First-principles data

r2SCAN gives Nb20Co3Pt6Al (space group Pm) an average volume per atom of 16.5 Å3/atom.